## MgNb2B6 [P6/mmm, no. 191]
r²SCAN+rVV10 results
density of states N(E) averaged over approximately E_F ± 0.2 eV: 0.153 states/eV per atom

## Pb2CaSbBr2Cl [P4/mmm, no. 123]
HISS results
density of states N(E) averaged over approximately E_F ± 0.2 eV: 0.087 states/eV per atom
G_Hill: 15.05 GPa
Young's modulus (Voigt–Reuss–Hill average): 39.37 GPa
c11: 74.53 GPa
c12: 17.62 GPa
c13: 12.14 GPa

## Pd2NiSn [P4/mmm, no. 123]
PBEsol results
density of states N(E) averaged over approximately E_F ± 0.2 eV: 0.470 states/eV per atom
⟨v_F⟩: 1.778 10⁵ m/s
G_Hill: 73.00 GPa
Young's modulus (Voigt–Reuss–Hill average): 193.0 GPa
c11: 250.1 GPa
c12: 148.8 GPa

## Sc3PtIn2 [P4/mmm]
PBEsol+SOC results
remark: doubtful
density of states N(E) averaged over approximately E_F ± 0.2 eV: 0.630 states/eV per atom

## VIr [Pm-3m, no. 221]
LAK results
density of states N(E) averaged over approximately E_F ± 0.2 eV: 0.860 states/eV per atom
⟨v_F⟩: 4.303 10⁵ m/s
spin polarisation of the electronic states near the Fermi level: 85.32 %
largest local magnetic moment (spin contribution): 1.441 μB

## hexagonal tungsten carbide, +6.75% shear strain between [0001] and [11-20]
r2SCAN results
density of states N(E) averaged over approximately E_F ± 0.2 eV: 0.144 states/eV per atom
elastic strain energy: 46.46 meV per atom
τ: 20.89 GPa

## Ca2PdNiZn [Imm2, no. 44], at 20 GPa
PBEsol results
density of states N(E) averaged over approximately E_F ± 0.2 eV: 0.442 states/eV per atom

## Zr2TiAu [P4/mmm, no. 123]
HISS results
density of states N(E) averaged over approximately E_F ± 0.2 eV: 0.531 states/eV per atom
⟨v_F⟩: 3.275 10⁵ m/s
G_Hill: 61.97 GPa
Young's modulus (Voigt–Reuss–Hill average): 159.5 GPa
c11: 203.7 GPa
c12: 62.04 GPa

## FeCuN [P4/nmm, no. 129], at 12 GPa
LAK results
density of states N(E) averaged over approximately E_F ± 0.2 eV: 0.364 states/eV per atom
spin polarisation of the electronic states near the Fermi level: 9.46 %
largest local magnetic moment (spin contribution): 3.373 μB

## PdPtAgZn [I4/mmm]
r2SCAN results
density of states N(E) averaged over approximately E_F ± 0.2 eV: 0.301 states/eV per atom

## PtAlSi [F-43m, no. 216]
SG4 results
density of states N(E) averaged over approximately E_F ± 0.2 eV: 0.324 states/eV per atom
⟨v_F⟩: 9.350 10⁵ m/s
G_Hill: 39.15 GPa
Young's modulus (Voigt–Reuss–Hill average): 108.8 GPa
c11: 197.4 GPa
c12: 147.5 GPa

## HfTiWSi6 [P2]
SCAN results
density of states N(E) averaged over approximately E_F ± 0.2 eV: 0.239 states/eV per atom

## IrPt2Zn [P4/mmm, no. 123]
optB88-vdW results
density of states N(E) averaged over approximately E_F ± 0.2 eV: 0.784 states/eV per atom
⟨v_F⟩: 4.493 10⁵ m/s

## NbCdI4 [C2/m, no. 12]
HSE06+D3(BJ) results
density of states N(E) averaged over approximately E_F ± 0.2 eV: 0.511 states/eV per atom

## TiGaN2 [R3m, no. 160]
MS1 results
density of states N(E) averaged over approximately E_F ± 0.2 eV: 0.281 states/eV per atom

## Sn2Pb3Si3 [Cmm2, no. 35], -0.5% biaxial strain in the (001) plane
PBEsol+D3(BJ) results
density of states N(E) averaged over approximately E_F ± 0.2 eV: 0.175 states/eV per atom

## Au3Al [Immm]
r²SCAN+rVV10 results
density of states N(E) averaged over approximately E_F ± 0.2 eV: 0.217 states/eV per atom
⟨v_F⟩: 10.31 10⁵ m/s

## Au2Ni2AsP [P4mm, no. 99]
LDA results
density of states N(E) averaged over approximately E_F ± 0.2 eV: 0.586 states/eV per atom

## Ti2NbBi [P4/mmm, no. 123]
LDA results
density of states N(E) averaged over approximately E_F ± 0.2 eV: 0.758 states/eV per atom
⟨v_F⟩: 3.298 10⁵ m/s

## YNi2Zn3 [P6/mmm, no. 191]
BLYP results
density of states N(E) averaged over approximately E_F ± 0.2 eV: 0.648 states/eV per atom

## NbTa3CN3 [P3m1]
r2SCAN results
density of states N(E) averaged over approximately E_F ± 0.2 eV: 0.336 states/eV per atom

## Ti3Mo [P4/nmm, no. 129]
PBEsol results
remark: doubtful
density of states N(E) averaged over approximately E_F ± 0.2 eV: 1.807 states/eV per atom

## MnP-type NiSi [Pnma], +3% biaxial strain in the (001) plane
r2SCAN results
density of states N(E) averaged over approximately E_F ± 0.2 eV: 0.231 states/eV per atom
elastic strain energy: 19.50 meV per atom
average in-plane normal stress (+ tensile, − compressive): 8.482 GPa

## HfNi2Si2 [I4/mmm, no. 139], at 15 GPa
HSEsol results
density of states N(E) averaged over approximately E_F ± 0.2 eV: 0.329 states/eV per atom